First-principles data

CdZn2Te3 (Cc, #9) was studied in r2SCAN, where its mean electron effective mass equals 0.10 electron masses.
Within r2SCAN, ordered Mg0.25Zn0.75S0.75Te0.25 (Amm2, #38) is found to have a mean electron effective mass of 0.21 electron masses.
ZrSi3C4 (P-4m2, #115) was studied in r2SCAN (remark: doubtful), where its mean electron effective mass equals 0.51 electron masses.
Within HSE06, BaPbF4 (P4/mmm) is found to have a mean electron effective mass of 0.52 electron masses.
Within PBEsol+U, LaLuCu2O2Te2 (P4mm, #99) is found to have a mean electron effective mass of 1.60 electron masses.
HfSeH2 (R3m, #160) was studied in PBEsol, where its mean electron effective mass equals 0.29 electron masses.
InGa4AlP6 (P3m1, #156) was studied in HISS, where its mean electron effective mass equals 0.37 electron masses.
Within rMS-RPBEl, ordered Cs0.5Rb0.5PbI3 (Pmn21, #31) is found to have a mean electron effective mass of 0.63 electron masses.
ordered Cs0.5Rb0.5LaO2 (P-6m2, #187) was studied in r²SCAN+D3(BJ), where its mean electron effective mass equals 0.64 electron masses.
Within mBEEF, Ra3Sr3Se2O4 (P-1) is found to have a mean electron effective mass of 0.38 electron masses.
ordered Mg0.8Zn0.2Se (R3m, #160) was studied in PBEsol, where its mean electron effective mass equals 0.16 electron masses.
Within AM05, LaSH (P-6m2, #187) is found to have a mean electron effective mass of 0.40 electron masses.
K2CuBi (Cmcm, #63) was studied in r2SCAN, where its mean electron effective mass equals 0.21 electron masses.
SrYCuS3 (Cmcm) was studied in LDA, where its mean electron effective mass equals 0.69 electron masses.
Within HSE06, Co2WSi3 (P-4m2, #115) is found to have a mean electron effective mass of 0.36 electron masses.
Within rMGGAC, ZnB2GeO6 (R-3) is found to have a mean electron effective mass of 0.59 electron masses.
KZrF5 (Immm, #71) was studied in PBEsol (remark: doubtful), where its mean electron effective mass equals 2.70 electron masses.
Within SG4, LiYTe2 (P-3m1, #164) is found to have a mean electron effective mass of 0.40 electron masses.
Within PBEsol, ordered Cs0.5Rb0.5SnF3 (Amm2, #38) (remark: doubtful) is found to have a mean electron effective mass of 0.77 electron masses.
Within r²SCAN+SOC, SrSbS2Cl (C2/m, #12) (remark: doubtful) is found to have a mean electron effective mass of 0.43 electron masses.
FrCs3CuBr3 (Amm2, #38) was studied in vdW-DF2, where its mean electron effective mass equals 0.57 electron masses.
MgThI6 (P-31m, #162) was studied in LDA, where its mean electron effective mass equals 0.83 electron masses.
Within AM05, BeZn2CdTe4 (P-42m, #111) is found to have a mean electron effective mass of 0.12 electron masses.
Within TASK, ordered Zn2AsI0.5Br0.5 (I-4, #82) is found to have a mean electron effective mass of 0.19 electron masses.
Within mBJ, SnSi5 (I-4m2, #119) is found to have a mean electron effective mass of 0.31 electron masses.
In2Ga3AlP6 (P-4m2, #115) was studied in HSE06, where its mean electron effective mass equals 0.37 electron masses.
Cu2C4N2H4IBr (P1, #1) was studied in BEEF-vdW (remark: doubtful), where its mean electron effective mass equals 2.91 electron masses.
Rb2Pb2S3 (C2/m, #12) was studied in r2SCAN, where its mean electron effective mass equals 0.82 electron masses.
Within BEEF-vdW, RbGaTe2 (I4/mcm, #140) is found to have a mean electron effective mass of 0.34 electron masses.
Within LDA, Hg2SbPO4I2 (Pm) is found to have a mean electron effective mass of 0.81 electron masses.
Within LDA, MgBiSbF8 (Cm, #8) is found to have a mean electron effective mass of 1.63 electron masses.
Within LDA, ordered AlSe0.5S0.5 (P2/m, #10) is found to have a mean electron effective mass of 0.39 electron masses.